Calculations on Al-terminated Ni2Al3(10-11) under thermal ALD of Ni2Al3 with Ni(iPr-amd)2, AlI3 and H2 pulses in that sequence (doses: 10 Pa for 2 s then 100 Pa for 10 s then 100 Pa for 10 s, with 5 s purges, iPr-amd: N,N'-diisopropylacetamidinate) with a mean-field microkinetic model on RPBE//rev-vdW-DF2 (worse than guessing on published processes) (remark: this model missed its lab check; the precursor already loosens a ligand as it lands; the model has no sink for the precursor's carbon, so any that stays limits growth; saturation is unsure, as dense layers rebuild the surface; no growth of Ni2Al3, with solid AlN favoured; that may be false, as this functional puts deposition too far uphill; not yet steady) yield a net number of Al atoms deposited per unit area per cycle at 100 °C of -0.027 atoms/nm² and a net number of Ni atoms deposited per unit area per cycle at 100 °C of -0.011 atoms/nm².
With a mean-field microkinetic model on r²SCAN+rVV10//rev-vdW-DF2 (worse than guessing on published processes), we obtain for NiAl-on-NiAl(100) thermal ALD (Al-terminated starting surface, NiCl2 pulse, then AlCl3 pulse, then H2 pulse) (doses: 10 Pa for 2 s then 100 Pa for 10 s then 100 Pa for 10 s, with 5 s purges) (remark: this model missed its lab check; growth may be false or begin too cold, as the functionals may put it too far downhill; growth from the precursor alone may be false; self-limited growth, off the film's composition; the amount may depend on the film's assumed reach) a net number of Al atoms deposited per unit area per cycle at 400 °C of 0.80 atoms/nm² and a net number of Ni atoms deposited per unit area per cycle at 400 °C of 4.9 atoms/nm².